When FeSn4 [P4/mmm] is calculated with r²SCAN, the width of the photon-energy interval showing hyperbolic behaviour is 0.00 eV, the chroma C* is 1, the CIELAB lightness is 88, the CIE a* is 0.00, the color coordinate b* is -1 and the lowest principal plasma energy is 4.27 eV. We ran r²SCAN on orthorhombic Ba₄AlSi₃ [Pmm2] and found that its rms electron velocity at the Fermi level is 3.44 10⁵ m/s, its plasma frequency along the a axis is 2.41 eV, its plasma frequency for light polarized along b is 1.58 eV and its plasma frequency along the c axis is 0.51 eV. When orthorhombic Sc₅Ga₂O₂ [Imma] is calculated with r²SCAN, the defect-free London length λL calculated with r2SCAN, including the spin-orbit correction if any is 124 nm, the clean-limit coherence length (r2SCAN, with any SOC correction) is 1238 nm, the λ⟨ω²⟩ is 205 meV² and the α²F-weighted log-average phonon energy from r2SCAN, including any correction for SOC is 14.5 meV. When tetragonal Ba₂ZnN₂ [I4/mmm] is calculated with phonons at Γ and the response to a field (r2SCAN), the zero-frequency dielectric constant ε(0) given to AMSET is 28.6 and the effective polar optical phonon energy is 36 meV.